compound  space group  system  method  lowest optical-branch frequency at the BZ center (negative for an imaginary mode) [cm⁻¹]
monoclinic POFCl2  P2_1/c, no. 14  P = 8 GPa  HSE06+D3(BJ)  70.91